DFT results

We ran GLLB-SC on monoclinic YInGa4Al2N8 (Pm) (-2.4% uniaxial strain along [100]) and found that its hole effective mass (harmonic mean over directions) is 1.111 m0.
We ran r²SCAN on monoclinic Sc4AsN3 (Cm) (remark: doubtful) and found that its hole effective mass (harmonic mean over directions) is 1.072 m0.
When tetragonal Ba2ZrPbO6 (I4/m) (+1.6% biaxial strain in the (001) plane) is calculated with GGA-PBEsol (remark: doubtful), the hole effective mass (harmonic mean over directions) is 2.400 m0.
When trigonal K3AgCr2O8 (P-3m1) is calculated with GGA-PBE (remark: doubtful), the hole effective mass (harmonic mean over directions) is 5.284 m0.
We ran GLLB-SC on tetragonal Ca2TiSnO6 (P4/mmm) (at 12 GPa) (remark: doubtful) and found that its hole effective mass (harmonic mean over directions) is 1.110 m0.
When monoclinic ordered Ta1.5Nb0.5O5 (Pm) (at 20 GPa) is calculated with GGA-PBEsol, the hole effective mass (harmonic mean over directions) is 1.808 m0.
We ran GFN1-xTB (tight binding) on monoclinic ordered W0.5Mo0.5Se2 (C2/m) (-4.5% uniaxial strain along [010]) and found that its hole effective mass (harmonic mean over directions) is 0.591 m0, its ΔE vs. the undeformed cell is 20.96 meV/atom and its uniaxial stress (tension positive) is -8.225 GPa.
We ran GGA-PBEsol on monoclinic Li2H2SeO5 (P21) (-1.6% uniaxial strain along [001]) (remark: doubtful) and found that its hole effective mass (harmonic mean over directions) is 6.096 m0.
We ran r²SCAN on an ultrathin sheet of PbSe (-0.5% uniaxial strain in its plane, at right angles to a shortest lattice vector) (remark: doubtful) and found that its hole effective mass (harmonic mean over directions) is 0.144 m0.
When delafossite AgTaN2 (R-3m) is calculated with GGA-PBEsol, the hole effective mass (harmonic mean over directions) is 0.323 m0.
When tetragonal Sr2ScNbO6 (P4/mmm) is calculated with GGA-PBE (remark: doubtful), the hole effective mass (harmonic mean over directions) is 0.784 m0.
We ran SCAN on rhombohedral Li2NbBiO6 (R-3) and found that its hole effective mass (harmonic mean over directions) is 2.119 m0.
We ran GGA-PBEsol on AlNO4 (P3121) (remark: doubtful) and found that its hole effective mass (harmonic mean over directions) is 6.438 m0.
When tetragonal Zn2SiO4 (I-42d) is calculated with GGA-PBE (remark: doubtful), the hole effective mass (harmonic mean over directions) is 2.981 m0.
We ran SCAN on SrAl2SnO6 (R32) (remark: doubtful) and found that its hole effective mass (harmonic mean over directions) is 2.298 m0.
We ran PBE+D3(BJ) on orthorhombic AlB3N4 (Imm2) (at 0.5 GPa) (remark: doubtful) and found that its hole effective mass (harmonic mean over directions) is 1.127 m0.
When monoclinic ZrGe3Si2N8 (C2) is calculated with GGA-PBEsol (remark: doubtful), the hole effective mass (harmonic mean over directions) is 1.534 m0.
We ran GLLB-SC on SnSi4Ge5 (I-4) and found that its hole effective mass (harmonic mean over directions) is 0.143 m0.
We ran mBJ on InAl3O6 (R-3) (R3 order with 12% unlike pairs) (remark: doubtful) and found that its hole effective mass (harmonic mean over directions) is 2.165 m0.
When orthorhombic AlB2N3 (Cmc21) (at 12 GPa) is calculated with optB88-vdW, the hole effective mass (harmonic mean over directions) is 1.248 m0.
We ran GGA-PBE on trigonal YLuO3 (P-3m1) and found that its hole effective mass (harmonic mean over directions) is 1.197 m0.
We ran GGA-PBEsol on orthorhombic Sc2InAl2N5 (Immm) (+3% uniaxial strain along [100]) and found that its hole effective mass (harmonic mean over directions) is 0.579 m0, its ΔE vs. the undeformed cell is 10.97 meV/atom and its uniaxial stress (tension positive) is 11.09 GPa.
We ran GGA-PBE on KLaTi2O6 (Amm2) (remark: doubtful) and found that its hole effective mass (harmonic mean over directions) is 1.349 m0.
We ran LDA (VWN) on GeBi4Te7 (P-3m1) and found that its hole effective mass (harmonic mean over directions) is 0.084 m0.
When α-V2O5 is calculated with GGA-PBEsol, the hole effective mass (harmonic mean over directions) is 2.499 m0.
When an ultrathin sheet of Sc2Se2Te is calculated with GGA-PBE, the hole effective mass (harmonic mean over directions) is 0.275 m0.
When In4AlN5 (C2/m) is calculated with PBE+D3 (remark: doubtful), the hole effective mass (harmonic mean over directions) is 0.507 m0.
When Zn2CdSe3 (Cmc21) (on the lattice of Zn2CdS3) is calculated with GGA-PBE, the hole effective mass (harmonic mean over directions) is 0.281 m0.
When trigonal Sc5AlN6 (P3m1) (on the lattice of In5AlN6) is calculated with GGA-PBEsol, the hole effective mass (harmonic mean over directions) is 8.430 m0.
We ran GGA-PBEsol on orthorhombic KLiMn2O4 (Pmm2) (remark: doubtful) and found that its hole effective mass (harmonic mean over directions) is 2.963 m0.
When cubic MgZnSc4O8 (F-43m) (+2.4% uniaxial strain along [001], other dimensions held) is calculated with GLLB-SC (remark: doubtful), the hole effective mass (harmonic mean over directions) is 1.332 m0.
When orthorhombic Sn2ScTaO6 (Pmm2) is calculated with r2SCAN+rVV10, the hole effective mass (harmonic mean over directions) is 0.494 m0.